{"compound": "trigonal AgTeF6", "space_group": "P-31c", "system": "oxygen dopant on a fluorine site, 1-in-24 replacement", "method": "hybrid DFT (HSE06)", "density of states within about 0.4 eV of the Fermi level [states/eV per atom]": 0.158}
{"compound": "triclinic ordered PdSe0.5Te1.25S0.25", "space_group": "P1", "method": "rVV10", "density of states within about 0.4 eV of the Fermi level [states/eV per atom]": 0.607}
{"compound": "pyrite-type IrO2", "system": "cadmium dopant on an iridium site, x_Cd = 6.25%", "method": "HISS", "density of states within about 0.4 eV of the Fermi level [states/eV per atom]": 0.325}
{"compound": "Mg3Y3CuGe2", "space_group": "P-62m", "system": "neutral Cu-on-Y antisite, 27-atom cell", "method": "r²SCAN+D3(BJ)-ATM", "density of states within about 0.4 eV of the Fermi level [states/eV per atom]": 0.294}
{"compound": "monoclinic Zr8C4O3", "space_group": "C2/m", "method": "r²SCAN+SOC", "density of states within about 0.4 eV of the Fermi level [states/eV per atom]": 0.332}
{"compound": "C15 TiCr2", "method": "DFT (LDA)", "density of states within about 0.4 eV of the Fermi level [states/eV per atom]": 0.684}
{"compound": "delta-Pd2Al3", "space_group": "P-3m1", "system": "Pb substituting for Pd, 3.57% Pb", "method": "DFT-PBEsol", "density of states within about 0.4 eV of the Fermi level [states/eV per atom]": 0.222}
{"compound": "LaNiSb", "space_group": "P63/mmc", "method": "DFT-PBEsol", "density of states within about 0.4 eV of the Fermi level [states/eV per atom]": 0.591}
{"compound": "tetragonal BaZn2GaP", "space_group": "I4mm", "system": "neutral phosphorus vacancy, calculated in a cell of 25 atoms", "method": "hybrid DFT (HSE06)", "density of states within about 0.4 eV of the Fermi level [states/eV per atom]": 0.205}
{"compound": "CrZn8", "space_group": "I4/mmm", "method": "MGGAC", "density of states within about 0.4 eV of the Fermi level [states/eV per atom]": 0.263, "spin polarisation near the Fermi level [%]": -1.61, "largest spin moment on one atom [μB]": 3.605}
{"compound": "cubic MgScPtCu", "space_group": "F-43m", "system": "neutral copper vacancy, calculated in a cell of 32 atoms", "method": "DFT (r2SCAN)", "density of states within about 0.4 eV of the Fermi level [states/eV per atom]": 0.556}
{"compound": "hexagonal Hf2Ge", "space_group": "P-62m", "system": "neutral hafnium vacancy (11-fold site), calculated in a cell of 27 atoms", "method": "HSE12s", "density of states within about 0.4 eV of the Fermi level [states/eV per atom]": 0.527}